Calculated properties

alpha-AlF3 (01-12), 6-fold coordinated site, ligand transfer F* + Al(C2H5)3 → C2H5* + AlF(C2H5)2, which hands C2H5 to a top Al atom (originally bonded to 6 F), lateral cell area of 1.92 nm² by r2SCAN+rVV10 (remark: the product has a lower form) => ZPVE correction to ΔE_rxn (separated products relative to separated reactants) 0.02 eV
otherwise bare GaSb(110), reaction AsH3(g) + Cl* → AsH2* + HCl(g) (exchange with a surface group; the molecule's H atom bonds to the surface group's Cl atom, and the rest of the molecule stays on the surface) at a surface Ga atom, H* on an Sb next to the site, 1.58 nm² cell by rev-vdW-DF2//r2SCAN+rVV10 (remark: not checked against measurements) => activation energy from the adsorbed state 0.72 eV, energy of the transition state above the separated reactants 0.11 eV, activation energy of the reverse reaction starting from the adsorbed products 0.06 eV, energetic span of the reaction path, desorption included (largest rise from any state to a later one) 1.12 eV
Cu substituting for Al at the Σ7 (321)[-111] symmetric tilt grain boundary in CsCl-type RuAl, 3.0 solute atoms per nm² by r2SCAN + Landauer transport (remark: this method missed its lab check on pure metals' clean boundaries; may not be converged) => ΔγGB (specific resistance change from the clean GB) -0.060 fΩ m², resistance–area product (RA) 1.06 fΩ m², ⟨R⟩, average electron reflection probability 59.3 %, ballistic Landauer conductance per unit area 0.5575 ×10¹⁵ S/m²
wurtzite AlN, O at the N position (O_N), charge -1, Cs symmetry, atom: the defect's O, with 3 Al as neighbours by r²SCAN => largest principal self-force constant with all other atoms frozen 28.9 eV/Å², on-site IFC (intermediate axis, other atoms fixed) 17.7 eV/Å², smallest eigenvalue of the on-site force-constant matrix with all other atoms held fixed 6.33 eV/Å²
(001) surface of SnF4, reaction Sn* + 4 F* + 3 Ga(NMe2)3(g) → Sn vacancy + SnF(NMe2)3(g) + 3 GaF(NMe2)2(g) at a top Sn atom (originally bonded to 6 F), lateral cell area of 1.65 nm² by RPBE//r2SCAN+rVV10 (remark: r2SCAN+rVV10 missed its lab check on which materials etch) => energy of the overall reaction per atom removed 0.65 eV
GeH4 adsorbed on the clean Pd(111) surface, coverage 0.95 per nm², reacted: split into GeH (on Pd) and 3 × H (on Pd), 3 Ge-H bonds opened by RPBE => shortest adsorbate–surface Ge–Pd distance 2.38 Å
gaseous TeBr(NH2), name: amidobromotellurium by binary-encounter-Bethe (BEB) theory on G0W0 levels//ωB97X-D3(BJ) (remark: not checked against measurements) => 10 eV total electron ionisation (EI) cross-section 0.516 Å², 12 eV total electron ionisation (EI) cross-section 1.58 Å², 15 eV total electron ionisation (EI) cross-section 3.74 Å², 20 eV total electron ionisation (EI) cross-section 6.72 Å², 30 eV total electron ionisation (EI) cross-section 10.3 Å², 50 eV total electron ionisation (EI) cross-section 12.6 Å²
gaseous LaI2, name: lanthanum diiodide by binary-encounter-Bethe (BEB) theory on G0W0 levels//ωB97X-D3(BJ) (remark: not checked against measurements) => 50 eV total electron ionisation (EI) cross-section 19.0 Å², 70 eV total electron ionisation (EI) cross-section 18.2 Å², 100 eV total electron ionisation (EI) cross-section 16.4 Å², 200 eV total electron ionisation (EI) cross-section 11.7 Å², 500 eV total electron ionisation (EI) cross-section 6.35 Å², 1000 eV total electron ionisation (EI) cross-section 3.73 Å²
CH2 adsorbed on Ru/Si-terminated CsCl-type RuSi(110) precovered with 8.2 CH3 per nm², 0.97 nm² cell by rev-vdW-DF2 (remark: this method missed its lab check on clean surfaces; the surface itself rearranges) => ΔEf [CH4(g)/H2(g) reference] 1.53 eV, change in adsorption energy relative to the clean surface (positive = weaker binding) 0.27 eV
(110) surface of GaAs with one OH group bonded to each outermost gallium and one hydrogen atom to each outermost arsenic, band of the umbrella of CH3 bonded to Si (3 modes per cell) at the reacting site after the step O-H* + SiMe3(NMe2) → O-SiMe3* + HNMe2, lateral cell size 1.4 nm² by rev-vdW-DF2 (remark: not checked against measurements; the product may have lower forms) => IIR per cell (E ⊥ surface) 12 km/mol
2H-WS2, H–Cl complex (H_i–Cl_S), 2H polytype, at the measured lattice, charge 0, Cs symmetry, local vibrational mode: the 3rd highest of 6, a bend or wag of H across its bonds to W and Cl by HSE => harmonic wavenumber 664 cm^-1
the reaction Rh(hfac)(CO)2* → Rh(CO)2* + hfac* on Rh(211) precovered with 5.6 O per nm², 1.78 nm² cell, hfac: hexafluoroacetylacetonate by r2SCAN+rVV10//rev-vdW-DF2 (remark: the same calculation in rev-vdW-DF2 missed its lab check on clean surfaces' barriers; the slab's lower magnetic state isn't used; it binds differently on the clean surface; DFT didn't follow the whole path; the clean surface's value is doubtful) => change in transition-state energy from the clean surface, with both energies relative to the gas 2.15 eV